Simulation summary

Mg₃Ag₄Al₂ (C2/m) by r²SCAN => unscreened Drude plasma frequency ħω_p 6.15 eV, smallest eigenvalue of the unscreened plasma frequency tensor 5.87 eV, lowest-energy plasmon 10.00 eV, negative of the ratio of the real to the imaginary part of the permittivity at 633 nm 0.36, opaque-surface solar absorptance α_sol 29 %, fraction of daylight transmitted by a 10-nm-thick film 15 %
Nb₆PdPt (I4/mmm) by r²SCAN => unscreened Drude plasma frequency ħω_p 4.39 eV, smallest eigenvalue of the unscreened plasma frequency tensor 4.23 eV, lowest-energy plasmon 11.66 eV, negative of the ratio of the real to the imaginary part of the permittivity at 633 nm 0.22, opaque-surface solar absorptance α_sol 33 %, fraction of daylight transmitted by a 10-nm-thick film 14 %
Mg₂PdPt (Fm-3m) by r²SCAN => unscreened Drude plasma frequency ħω_p 7.26 eV, lowest-energy plasmon 15.16 eV, negative of the ratio of the real to the imaginary part of the permittivity at 633 nm 0.97, opaque-surface solar absorptance α_sol 25 %, fraction of daylight transmitted by a 10-nm-thick film 35 %, mean interband ε″ (800–2500 nm) 22
SrAuAl (P63/mmc) by r²SCAN => unscreened Drude plasma frequency ħω_p 5.70 eV, smallest eigenvalue of the unscreened plasma frequency tensor 4.95 eV, lowest-energy plasmon 3.39 eV, spectral width of the transmission window above the plasmon 0.00 eV, negative of the ratio of the real to the imaginary part of the permittivity at 633 nm 1.5, opaque-surface solar absorptance α_sol 30 %
YMoGe (Pnma) by r²SCAN => unscreened Drude plasma frequency ħω_p 2.94 eV, smallest eigenvalue of the unscreened plasma frequency tensor 2.37 eV, lowest-energy plasmon 16.97 eV, opaque-surface solar absorptance α_sol 49 %, fraction of daylight transmitted by a 10-nm-thick film 22 %, hyperbolic bandwidth 0.00 eV
TaS₅ (P2₁/m) by r²SCAN+rVV10 => unscreened Drude plasma frequency ħω_p 2.66 eV, smallest eigenvalue of the unscreened plasma frequency tensor 0.81 eV, lowest-energy plasmon 1.15 eV, spectral width of the transmission window above the plasmon 0.07 eV, opaque-surface solar absorptance α_sol 68 %, fraction of daylight transmitted by a 10-nm-thick film 50 %
Ti₂MoPt (P4/mmm) by r²SCAN => unscreened Drude plasma frequency ħω_p 5.04 eV, smallest eigenvalue of the unscreened plasma frequency tensor 4.24 eV, lowest-energy plasmon 11.22 eV, negative of the ratio of the real to the imaginary part of the permittivity at 633 nm 0.24, opaque-surface solar absorptance α_sol 37 %, fraction of daylight transmitted by a 10-nm-thick film 15 %
ScMnRh₂ (P4/mmm) by r²SCAN => unscreened Drude plasma frequency ħω_p 4.92 eV, lowest-energy plasmon 10.00 eV, negative of the ratio of the real to the imaginary part of the permittivity at 633 nm 0.10, opaque-surface solar absorptance α_sol 44 %, fraction of daylight transmitted by a 10-nm-thick film 31 %, hyperbolic bandwidth 0.00 eV
ordered Y₃AsTe₁.₅S₀.₅ (C2/m) by r²SCAN+rVV10 => unscreened Drude plasma frequency ħω_p 2.84 eV, smallest eigenvalue of the unscreened plasma frequency tensor 2.07 eV, lowest-energy plasmon 16.28 eV, opaque-surface solar absorptance α_sol 57 %, fraction of daylight transmitted by a 10-nm-thick film 57 %, hyperbolic bandwidth 0.62 eV
Mg₃Pd₃Ga₂ (Cmcm) by r²SCAN => unscreened Drude plasma frequency ħω_p 5.40 eV, smallest eigenvalue of the unscreened plasma frequency tensor 4.45 eV, lowest-energy plasmon 13.45 eV, negative of the ratio of the real to the imaginary part of the permittivity at 633 nm 1.5, opaque-surface solar absorptance α_sol 25 %, fraction of daylight transmitted by a 10-nm-thick film 39 %
ordered Zr₀.₅Ti₀.₅Mo₇ (Cmmm) by r²SCAN => unscreened Drude plasma frequency ħω_p 6.37 eV, smallest eigenvalue of the unscreened plasma frequency tensor 6.09 eV, lowest-energy plasmon 11.10 eV, negative of the ratio of the real to the imaginary part of the permittivity at 633 nm 0.10, opaque-surface solar absorptance α_sol 33 %, fraction of daylight transmitted by a 10-nm-thick film 14 %
Pd8AuBi2 (Imm2) by r²SCAN => unscreened Drude plasma frequency ħω_p 3.64 eV, smallest eigenvalue of the unscreened plasma frequency tensor 3.32 eV, negative of the ratio of the real to the imaginary part of the permittivity at 633 nm 0.35, opaque-surface solar absorptance α_sol 36 %, fraction of daylight transmitted by a 10-nm-thick film 25 %, hyperbolic bandwidth 0.00 eV
B2 PdBe by r²SCAN => unscreened Drude plasma frequency ħω_p 7.30 eV, lowest-energy plasmon 15.68 eV, negative of the ratio of the real to the imaginary part of the permittivity at 633 nm 0.73, opaque-surface solar absorptance α_sol 32 %, fraction of daylight transmitted by a 10-nm-thick film 40 %, mean interband ε″ (800–2500 nm) 18
ordered Ta₀.₅Nb₀.₅Zn (P4/mmm) by r²SCAN => unscreened Drude plasma frequency ħω_p 5.65 eV, smallest eigenvalue of the unscreened plasma frequency tensor 3.58 eV, lowest-energy plasmon 17.02 eV, opaque-surface solar absorptance α_sol 42 %, fraction of daylight transmitted by a 10-nm-thick film 26 %, hyperbolic bandwidth 0.00 eV
CaAuBi (R3m) by r²SCAN+rVV10 => unscreened Drude plasma frequency ħω_p 2.07 eV, lowest-energy plasmon 11.84 eV, opaque-surface solar absorptance α_sol 53 %, fraction of daylight transmitted by a 10-nm-thick film 25 %, hyperbolic bandwidth 0.00 eV, mean interband ε″ (800–2500 nm) 17
ordered Sn₃AsTe₁.₅S₀.₅ (C2/m) by r²SCAN+rVV10 => unscreened Drude plasma frequency ħω_p 4.16 eV, smallest eigenvalue of the unscreened plasma frequency tensor 3.71 eV, lowest-energy plasmon 15.46 eV, negative of the ratio of the real to the imaginary part of the permittivity at 633 nm 0.33, opaque-surface solar absorptance α_sol 33 %, fraction of daylight transmitted by a 10-nm-thick film 10 %
Pd₆AuIn₅ (Immm) by r²SCAN => unscreened Drude plasma frequency ħω_p 7.09 eV, smallest eigenvalue of the unscreened plasma frequency tensor 6.90 eV, lowest-energy plasmon 11.32 eV, negative of the ratio of the real to the imaginary part of the permittivity at 633 nm 1.3, opaque-surface solar absorptance α_sol 28 %, fraction of daylight transmitted by a 10-nm-thick film 56 %
BaAg6In6 (Immm) by r²SCAN => unscreened Drude plasma frequency ħω_p 4.67 eV, smallest eigenvalue of the unscreened plasma frequency tensor 4.25 eV, lowest-energy plasmon 9.69 eV, negative of the ratio of the real to the imaginary part of the permittivity at 633 nm 0.83, opaque-surface solar absorptance α_sol 27 %, fraction of daylight transmitted by a 10-nm-thick film 20 %
Ca2Cu4Ga3Ge (P-4m2) by r²SCAN => unscreened Drude plasma frequency ħω_p 5.45 eV, smallest eigenvalue of the unscreened plasma frequency tensor 2.71 eV, lowest-energy plasmon 13.35 eV, negative of the ratio of the real to the imaginary part of the permittivity at 633 nm 1.2, opaque-surface solar absorptance α_sol 28 %, fraction of daylight transmitted by a 10-nm-thick film 33 %
RuRh₃In₄ (P4/mmm) by r²SCAN => unscreened Drude plasma frequency ħω_p 4.07 eV, smallest eigenvalue of the unscreened plasma frequency tensor 3.99 eV, lowest-energy plasmon 12.86 eV, opaque-surface solar absorptance α_sol 46 %, fraction of daylight transmitted by a 10-nm-thick film 29 %, hyperbolic bandwidth 0.00 eV
ScPd₃Al₂ (P4/mmm) by r²SCAN => unscreened Drude plasma frequency ħω_p 5.88 eV, smallest eigenvalue of the unscreened plasma frequency tensor 4.41 eV, lowest-energy plasmon 15.23 eV, negative of the ratio of the real to the imaginary part of the permittivity at 633 nm 0.98, opaque-surface solar absorptance α_sol 36 %, fraction of daylight transmitted by a 10-nm-thick film 50 %
HoWC₂ (Pnma) by r²SCAN => unscreened Drude plasma frequency ħω_p 3.31 eV, smallest eigenvalue of the unscreened plasma frequency tensor 2.52 eV, lowest-energy plasmon 17.27 eV, opaque-surface solar absorptance α_sol 50 %, fraction of daylight transmitted by a 10-nm-thick film 26 %, hyperbolic bandwidth 0.00 eV
Sc₂NbRu₅Si₂ (P4/mbm) by r²SCAN => unscreened Drude plasma frequency ħω_p 2.66 eV, smallest eigenvalue of the unscreened plasma frequency tensor 2.06 eV, lowest-energy plasmon 20.61 eV, opaque-surface solar absorptance α_sol 49 %, fraction of daylight transmitted by a 10-nm-thick film 15 %, hyperbolic bandwidth 0.00 eV
Bi₄Pd₆O₁₉ (I23) by r²SCAN => unscreened Drude plasma frequency ħω_p 1.12 eV, lowest-energy plasmon 9.68 eV, opaque-surface solar absorptance α_sol 67 %, fraction of daylight transmitted by a 10-nm-thick film 43 %, mean interband ε″ (800–2500 nm) 4.5